Within MACE-MPA-0 (machine-learned potential), N5Nb2Ru2Zr in Imm2, No. 44 (at 15 GPa) is found to have a mean atomic volume of 10.4 A^3/atom. CCr4N3 in Pm-3m, No. 221 (at 7.5 GPa) was studied in r2SCAN (remark: doubtful), where its longitudinal sound speed in the polycrystalline material equals 9.020 km s⁻¹, its transverse acoustic velocity vT in polycrystalline form equals 5.220 km s⁻¹ and its Debye characteristic temperature from elastic data equals 834.7 K. InSbSe2Te in R3m, No. 160 was studied in PBE+D3(BJ), where its lowest ω_opt(Γ) (< 0 if imaginary) equals 44.54 1/cm. ScGaO3 in R32 was studied in MACE-MPA-0 (machine-learned potential), where its mean atomic volume equals 11.0 A^3/atom.